Simulation summary

[r2SCAN+rVV10] Cs adatom on free-standing 1L 1H-WSe2 with one top-face Se atom exchanged for O, at the top of the penetration barrier: r_min(Cs–Se) = 2.84 angstrom, energy required to deform the sheet = 7.85 eV